{"formula": "IrNi₅", "sg": "P-62m", "xc": "LDA", "net magnetic moment μ [μ_B/atom]": 0.62}
{"formula": "ScPd₅Ag₂(100)", "sg": "I4/mmm", "case": "6.0 Å thin film", "xc": "HSE06", "remark": "doubtful: it includes the strain energy of another functional's geometry", "E_surf [J m⁻²]": 1.38}
{"formula": "Nb₃Te₄", "sg": "P6₃/m", "case": "I atom occupying a Te lattice site (6-fold site), 1 out of 16", "xc": "optB88-vdW", "DOS within ~0.4 eV of EF [states/eV per atom]": 0.459}
{"formula": "Pd3NiZn2", "sg": "Cmmm", "case": "(010) surface, 12.7 Å film", "xc": "PBEsol", "mean nearest-neighbour distance [angstrom]": 2.551, "film thickness (nucleus to nucleus) [angstrom]": 10.79, "shortest interatomic distance [angstrom]": 2.539}
{"formula": "cubic perovskite SrFeO₃", "xc": "PBEsol+DMFT", "largest paramagnetic-state d-shell local moment at long times [Bohr magnetons]": 3.657, "highest instantaneous on-site magnetic moment of the d electrons [Bohr magnetons]": 3.829}
{"formula": "ordered Hf₀.₅Zr₀.₅C", "sg": "P-3m1", "case": "neutral interstitial Zr, pure-element reservoirs, 36-atom supercell", "xc": "r2SCAN", "E_f [eV]": 9.21}
{"formula": "M'-YbTaO₄", "xc": "r2SCAN", "shortest interatomic distance [angstrom]": 1.875}
{"formula": "MnIn₂S₂Se₂", "sg": "Cm", "case": "Cu atom occupying a Mn lattice site, 1 out of 4", "xc": "LDA", "DOS within ~0.4 eV of EF [states/eV per atom]": 0.234, "spin polarisation of the electronic states near the Fermi level [%]": 36.76, "net spin magnetisation per cell [Bohr magnetons]": 4.152, "largest local spin magnetic moment μ_spin [Bohr magnetons]": 4.217}
{"formula": "CdHgZn2Se4", "sg": "P-42m", "case": "neutral Se vacancy, 32-atom cell, from the pure elements", "xc": "PET-OMAD-S (machine-learned potential)", "E_f [eV]": 1.99}
{"formula": "ordered Cs₀.₂₅Rb₀.₂₅K₀.₅CaSb", "sg": "I4mm", "xc": "PBEsol", "formation energy [eV/atom]": -0.81}
{"formula": "Ta₃W₃Mo", "sg": "Cm", "xc": "LDA", "DOS within ~0.4 eV of EF [states/eV per atom]": 0.631}
{"formula": "6H-BaFeO3", "sg": "P63/mmc", "case": "neutral Ba vacancy (site 2 of 2), 30-atom cell", "xc": "LDA+U", "DOS within ~0.4 eV of EF [states/eV per atom]": 0.175, "spin polarisation of the electronic states near the Fermi level [%]": 32.24, "net spin magnetisation per cell [Bohr magnetons]": 22.15, "largest local spin magnetic moment μ_spin [Bohr magnetons]": 4.139}
{"formula": "K₃H₂F", "sg": "I4/mmm", "case": "O atom occupying a F lattice site, 1 out of 9", "xc": "r2SCAN", "a-axis length [angstrom]": 3.906, "c-axis length [angstrom]": 16.54, "average of the 6 shortest interatomic distances from the doping site [angstrom]": 2.776, "relative change in volume per atom [%]": 0.470}
{"formula": "LaAuO", "sg": "R-3m", "xc": "r2SCAN+D3(BJ)-ATM", "formation energy [eV/atom]": -2.34}
{"formula": "ordered Mo₀.₇₅W₀.₂₅SeS", "sg": "Cm", "xc": "HSE06+D3(BJ)", "calculated electronic band gap [eV]": 1.41}
{"formula": "Y2Rh3GaGe4", "sg": "P-4m2", "case": "neutral Ga-on-Rh antisite (4-fold site), 30-atom cell", "xc": "HISS", "DOS within ~0.4 eV of EF [states/eV per atom]": 0.301}
{"formula": "D024 TiPd₃", "xc": "WC", "remark": "doubtful: the average over energy may be far from the value at the Fermi level itself, and can even change the other way", "DOS within ~0.4 eV of EF [states/eV per atom]": 0.492}
{"formula": "Zr₂VMnGe₂", "sg": "P-4m2", "case": "Fe atom occupying a Mn lattice site, 1 out of 4", "xc": "r2SCAN", "remark": "doubtful", "DOS within ~0.4 eV of EF [states/eV per atom]": 0.527, "spin polarisation of the electronic states near the Fermi level [%]": -2.06, "net spin magnetisation per cell [Bohr magnetons]": 4.941, "largest local spin magnetic moment μ_spin [Bohr magnetons]": 3.340}
{"formula": "ordered InTe₀.₅Se₀.₅", "sg": "P-6m2", "case": "Zn atom occupying an In lattice site (next to 1 In and 3 Te), 1 out of 16", "xc": "HSE06+D3(BJ)", "calculated energy gap between occupied and unoccupied states [eV]": 0.000}
{"formula": "Mg₂GeO₄", "sg": "Pbam", "xc": "PBEsol", "bulk elastic modulus [GPa]": 165, "experimental value": "Mg2GeO4 (olivine, Pnma): bulk modulus = 120 GPa (single crystal, 298 K, adiabatic)"}
{"formula": "VP₄", "sg": "C2/c", "xc": "r2SCAN", "DOS within ~0.2 eV of EF [states/eV per atom]": 0.454}
{"formula": "PdNi2B", "sg": "Cmcm", "case": "C substituting for B, 1 in 6", "xc": "HSE06", "substitution energy E_sub [eV]": 1.70}
{"formula": "ordered TiS₁.₅Se₀.₅", "sg": "Pm", "xc": "LDA", "calculated electronic band gap [eV]": 0.00}
{"formula": "KCl₃(001)", "sg": "P-1", "case": "7.6 Å thin film", "xc": "HSEsol", "calculated Eg (direct) [eV]": 4.089}
{"formula": "Cs4RhO4", "sg": "C2/m", "case": "(010) surface, 6.6 Å film", "xc": "r2SCAN", "EA [eV]": 0.63}
{"formula": "CaLa₃Pt₂(110)", "sg": "Pmc2₁", "case": "8.6 Å thin film", "xc": "PBEsol", "mean nearest-neighbour distance [angstrom]": 2.866, "film thickness (nucleus to nucleus) [angstrom]": 7.511, "shortest interatomic distance [angstrom]": 2.820}
{"formula": "Hf₃Zr₃CN₃", "sg": "P1", "case": "neutral Hf vacancy defect (site 3 of 3), supercell size: 30 atoms", "xc": "PBEsol", "DOS within ~0.4 eV of EF [states/eV per atom]": 0.496}
{"formula": "C40 CrSi₂", "case": "Mg atom occupying a Si lattice site, 1 out of 18", "xc": "r2SCAN", "net spin magnetisation per cell [Bohr magnetons]": 2, "largest local spin magnetic moment μ_spin [Bohr magnetons]": 0.398}
{"formula": "Mg₂MnCdS₂Te₂", "sg": "Cm", "xc": "HSE12s", "largest local spin magnetic moment μ_spin [Bohr magnetons]": 4.584}
{"formula": "Pb₄AsI₅", "sg": "P-1", "case": "neutral interstitial As, pure-element reservoirs, 30-atom supercell", "xc": "HSE06", "remark": "doubtful: it includes the strain energy of another functional's geometry", "E_f [eV]": 1.32}
{"formula": "Si₈CGe₇", "sg": "Cm", "xc": "PBEsol", "a-axis length [angstrom]": 12.51, "cell length b [angstrom]": 7.584, "c-axis length [angstrom]": 9.060}
{"formula": "Hf₂Mo₃Si₄(100)", "sg": "P2₁/c", "case": "12.5 Å thin film", "xc": "HISS", "WF [eV]": 4.61}